Calculated properties

interstitial H in amorphous Ga-Zn-O with an Ga/Zn atomic ratio of 5/1, sample #7 (174 atoms), Fermi level at the CBM, relative to ½H2 | HISS (remark: a learned potential made the glass; not checked against measurements) | formation energy E^f[X^q] of the lowest-energy site, q = +1: 0.07 eV